Simulation summary

amorphous Ga-Zn oxide (Ga:Zn = 1:5), Zn atom (bonded to 4 O; 2.87 Å from the defect) at interstitial H (charge -1; as H on metal; nearest metals Zn at 1.6 Å, Zn at 1.6 Å, Zn at 2.8 Å, Zn at 2.9 Å and Zn at 3.2 Å); r²SCAN (remark: such values missed their lab check; a learned potential made the glass; usually not the lowest form at this charge; includes a lasting rearrangement of the glass); C_Q (e²qQ/h) of ⁶⁷Zn 15.4 MHz; asymmetry ηQ of the quadrupole coupling tensor 0.41
(CH3)3CNH2 adsorbed on Ir(111) precovered with 2.9 CH2CHCH2 per nm², 1.03 nm² cell; rev-vdW-DF2; nearest-neighbour N_ads–Ir_surf distance 2.19 Å; r_max(C–C), adsorbate-internal bonds 1.54 Å; r(C–N) within the adsorbate 1.51 Å
H-adsorbed Au(100) (θ = 17.8 H/nm², initially adsorbate-free surface), reaction H(g) → H(surface), cell area 1.34 nm²; RPBE//r²SCAN+rVV10 (remark: r2SCAN+rVV10 missed its lab check; a rebuilt layer, which a real surface needn't reach); ΔEr averaged over coverage from 0 to this value -1.94 eV
AlI3 adsorbed on (110)-oriented, Al/Rh-terminated RhAl after prior adsorption of 5.9 Cl atoms per nm², A = 1.01 nm²; r²SCAN+rVV10//rev-vdW-DF2 (remark: the same calculation in rev-vdW-DF2 missed its lab check on clean surfaces; an adsorbate has partly split; a ligand has nearly left the adsorbed molecule); Ead (negative = bound) -2.27 eV
gas-phase complex formed between NbBr5 and CH3CH(CH3)OH before protolysis releases HBr and leaves Nb(CH3CH(CH3)O)Br4, multiplicity = 1; ωB97X-D3(BJ); r(Nb–Br) of the scissile bond 2.49 Å; Mayer bond order (MBO) of the Nb–Br bond cleaved during the reaction 1.10; r(H–O) of the scissile bond 0.97 Å; Mayer bond order (MBO) of the H–O bond cleaved during the reaction 0.92; distance between the Nb and O atoms that become bonded in the reaction 2.27 Å; Mayer bond index of the Nb-O bond that the reaction creates 0.30
(2×1)-reconstructed Si(100) surface with one Si–OH and one Si–H per dimer, all Si–OH on the same side of the row, S atom (in F2S, which has no bond to the surface; bonded to 2 F; accepting an H bond from O) of reacted SF4 (split into F2S (with no bond to the surface) and 2 × F (on Si)), adsorption density 0.85 nm⁻²; HSE06 ΔSCF on r²SCAN+rVV10 geometries (remark: its lab check passed, but had no case like this; the surface is metastable, as it has a lower form; other products may be lower; less sure, as electrons probably drifted into a level that the hole pulls down; a charge-transfer final state, so the main line may lie higher); binding energy Eb of the sulfur 2p3/2 level with respect to the vacuum level of the surface without adsorbates (calibrated to one measured line) 170.92 eV
Mo replacing Ni at the coincidence interface between NiAl(110) and Ru(0001), solute on the most compressed Ni position, 1 solute per 0.93 nm² of interface area, 8:15 surface unit-cell matching, 30° relative rotation, Ru strains -0.2% and -2.2%; r²SCAN (remark: not checked against measurements; an idealized interface, with no sites tried inside the Ru); segregation energy E_seg (zero: solute substituting in bulk NiAl, negative: bound) -0.05 eV
Ge, substitutional sulfur atom neighboring a lattice vacancy (S_Ge–V_Ge), total magnetization (μB): 1 for q = -1, 0 for q = -2; HSE06 + one-dimensional multiphonon theory (remark: less sure for a partly filled level; depends on the cell's size; from an extrapolated curve; other routes probably dominate; such values missed their lab check badly, and real capture can be far faster); direct multiphonon hole capture cross-section at 450 K, charge state -2 8.2e-21 cm²; hole capture coefficient Cp at 300 K by direct multiphonon capture, initial charge state -2 7.6e-16 cm³/s; activation energy of the hole capture cross section near 300 K for charge state -2 0.35 eV
cubic diamond (C), substitutional Mn, charge 0, spin 1/2, about D2d symmetry, nucleus: C with 4 C at 1.51 to 1.55 Å, 2.55 Å from the atom with the most spin, mean of 4 alike; r²SCAN on HSE06 geometries (remark: in a test radical the isotropic part was over 25% off the all-electron value); isotropic HFCC for ¹³C 27.7 MHz; ¹³C anisotropic hyperfine parameter b (A∥ = a + 2b) 2.61 MHz
amorphous La2Si2O7 network, one Ar atom, at one cell's bottleneck, in a ring of 2 La, 4 Si and 6 O atoms, centred 1.58 Å from the nearest atom of the undisturbed glass, closest contact Ar to Si 2.64 Å; r²SCAN+rVV10 (remark: not checked against measurements; a learned potential made the glass; bonds of the glass change; one of the path's saddles is unconfirmed, so the barrier may be too low); overall permeation barrier along the optimal minimum-energy path (MEP) through the glass, referenced to the isolated gas species 3.16 eV; diffusion activation energy ED (maximum along the most favourable pathway through the glass, measured from the most stable site) 3.03 eV; permeation-barrier zero-point correction ΔE_ZPE 0.03 eV
near-interfacial V_Si center in a Si2N2O-on-Si(001) stack, 9.0 Å into the Si from interface 2, Si coordination 4; TASK (remark: one site in one model; the defect moves or rebonds away from this site; a broken-symmetry spin state; the same calculation in HSE06 missed its lab check); effective correlation energy U_eff at charge state -1 0.39 eV
clean Ta(110) surface, Cl atom (in BCl; bonded to B) of reacted BCl3 (split into BCl (on Ta) and 2 × Cl (on Ta)), adsorption density 0.81 nm⁻²; r²SCAN ΔSCF on r²SCAN+rVV10 geometries (remark: its lab check passed, but had no case like this; other products may be lower); Cl 2p3/2 core-level binding energy relative to EF (calibrated against one experimental peak) 198.48 eV
the reaction Ru(CH2CHCHCH2)(CO)3* → Ru(CH2CHCHCH2)(CO)2* + CO* on Ru(0001) precovered with 1.9 CH2CHCHCH2 per nm², 1.59 nm² cell; optB88-vdW//rev-vdW-DF2 (remark: the same calculation in rev-vdW-DF2 missed its lab check on clean surfaces' barriers); transition-state energy relative to the gas-phase reactant -3.56 eV; ΔETS relative to the clean surface (gas-phase reference for both) -0.26 eV
hydroxylated wurtzite ZnO(0001), with 5.6 bridging OH per nm², B atom (bonded to 3 Cl, and to O of the surface) of intact adsorbed BCl3, coverage 0.92 per nm²; r²SCAN ΔSCF on r²SCAN+rVV10 geometries (remark: its lab check passed, but had no case like this; the slab has an unscreened polarization field; the slab's own field lowers the top's lines by roughly 0.2 eV against the substrate's; at best metastable, as a reacted form is lower; a bond of the surface opens); binding energy Eb of the boron 1s level with respect to the vacuum level of the surface without adsorbates (calibrated to one measured line) 195.39 eV
RuSi (#221), fully relaxed (110)[1-10] shear deformation; r²SCAN (remark: past the first instability in r2SCAN); separation of the neighboring ruthenium atoms pulled apart most when sheared to 14% strain 3.153 Å; separation of the neighboring ruthenium atoms pulled apart most when sheared to 15.9% strain 3.194 Å; separation of the neighboring ruthenium atoms pulled apart most when sheared to 17.5% strain 3.228 Å; separation of the neighboring ruthenium atoms pulled apart most when sheared to 19.2% strain 3.266 Å; separation of the neighboring ruthenium atoms pulled apart most when sheared to 21% strain 3.305 Å
amorphous multicomponent oxide with In, Ga and Zn cations in a mole ratio of 1:3:2, Zn atom (bonded to 4 O; 2.67 Å from the defect) at interstitial H (charge +1; as a hydroxyl; nearest metals Ga at 2.4 Å, In at 2.5 Å, In at 2.5 Å, Zn at 2.7 Å and Ga at 2.9 Å); HSE06 on r²SCAN geometries (remark: such values missed their lab check; a learned potential made the glass); C_Q (e²qQ/h) of ⁶⁷Zn 20.5 MHz
MoC (#187), molybdenum-site palladium (Pd_Mo), Δμi ≤ 0 and vacancy E_f ≥ 0 as the only bounds on the rich limits, no limits from other compounds; optB86b-vdW on r²SCAN geometries (remark: not checked against measurements); heat of solution of bulk palladium at the Mo-rich limit 3.17 eV; heat of solution of bulk palladium at the C-rich limit 2.72 eV
adjacent Nb-on-W and Cl-on-S substitution pair in suspended monolayer 2H-WS2; r²SCAN+rVV10; q at EF = E_VBM + Eg/2 0.00 e
the reaction Al(dmap)(CH3)* → Al(dmap)* + CH3* on Al/Cu-terminated θ-CuAl2(101), dmap: 1-dimethylamino-2-propoxide; harmonic transition-state theory on RPBE//rev-vdW-DF2; log10(k1/s⁻¹), forward step, T = 200 °C 0.3; log10(k1/s⁻¹), forward step, T = 300 °C 2.3; log10(k1/s⁻¹), forward step, T = 400 °C 3.8; log10 of the reverse rate constant in s⁻¹ at 300 °C, per site at unit coverages 3.5
amorphous multicomponent oxide with In, Ga and Zn cations in a mole ratio of 2:1:1, O atom (of those within 4 Å) whose 1s level changes most at an O vacancy (charge 0); r²SCAN with half a core hole (remark: such values missed their lab check; a learned potential made the glass; some sites may ionize in a larger cell; some sites include a lasting rearrangement of the glass); site-averaged O K-edge onset shift ΔE_onset for O bonded to 3 In and 1 Zn (3 sites, relative to the same atom in the defect-free cell) -0.15 eV; mean change in the O K-edge absorption threshold of each atom on introducing the defect, over the 3 O atoms bonded to 4 In -0.20 eV; ΔE_onset(O K-edge), defect minus pristine at the same atom, mean of 3 sites bonded to 1 In, 1 Ga and 2 Zn -0.25 eV; site-averaged oxygen K-edge X-ray absorption centroid shift (33 sites, each referenced to the same atom without the defect) -0.14 eV; minimum signed shift among 33 sites of the O K-edge NEXAFS centroid from that of the same atom in the defect-free cell -0.64 eV; O K-edge XANES centroid shift vs. the same atom without the defect (max of 33 sites) 0.42 eV
bare GaAs(110), etch step *Ga + *AsH2 + HBr(g) → *Ga-Br + AsH3(g) (HBr turning AsH2 into AsH3; once the site has reacted with 2 HBr), 1.35 nm² cell; transition-state theory on r²SCAN+rVV10 (remark: not checked against measurements; the barrier may be largely the molecule's release from another site); log₁₀[r(1 Torr, 250 °C)/s⁻¹] for reaction from the gas phase (r per free site) 4.5; log₁₀[r(1 Torr, 600 °C)/s⁻¹] for reaction from the gas phase (r per free site) 3.7; log10(k/s⁻¹) for barrier crossing from the adsorbed state at 25 °C 5.1; log10(k/s⁻¹) for barrier crossing from the adsorbed state at 250 °C 8.1; log10(k/s⁻¹) for barrier crossing from the adsorbed state at 600 °C 9.8
third TS in breaking the Ta-O bond of the Ta2O5 model cluster TaO(OH)2-OTaO(OH)2 with F⁻ ions in water, 4 further explicit waters, etchant at 1 mol/L, a path on which the metal first binds the new group; at this point: Ta-O breaks; ωB97M-V/SMD//B3LYP-D4; WBI(Ta–O_leaving) 0.04; intrinsic atomic orbital (IAO) charge on the Ta center 1.97 e; IAO charge q(O) of the leaving atom -0.83 e
Ge-Si bond oxidation in an aqueous medium with H2O2 as the oxidizing agent (SiGe represented by a Ge(SiH3)(OH)2-SiH3 cluster), 1 mol L⁻¹ etchant, stepwise oxidation mechanism, no extra explicit waters; ωB97M-V/SMD//B3LYP-D4 (remark: this method missed its lab check); electronic energy of the third intermediate relative to the separated reactants (with the bond broken and nothing in its place) -21.7 kJ/mol; electronic energy of the fourth transition state relative to the separated reactants (Ge-O forms, O-O breaks and H transfer) 44.7 kJ/mol; electronic energy of the post-reaction complex with respect to the separated reactants -491.3 kJ mol⁻¹
amorphous multicomponent oxide with In, Ga and Zn cations in a mole ratio of 10:1:1, In atom (bonded to 6 O; 4.00 Å from the defect) at an O vacancy with one H 3.3 Å away (charge -1; as H on metal; the missing O was bonded to 2 Ga and 1 Zn; the metals nearest to the vacant site are Ga at 1.6 Å, In at 2.0 Å, Ga at 2.2 Å, Zn at 3.3 Å and In at 3.7 Å); r²SCAN (remark: not checked against measurements; a learned potential made the glass; it may ionize in a larger cell; metals trap two of the electrons, and in HSE06 such forms are almost never as stable as charge +1; includes a lasting rearrangement of the glass; without the cell's charged background, about 0.2 eV higher per unit of positive charge; with the core hole its sign may differ); initial-state In 1s core-level binding energy shift relative to the In average in the defect-free film 0.19 eV; In 1s binding energy shift without final-state effects, relative to the same atom in the absence of the defect 0.00 eV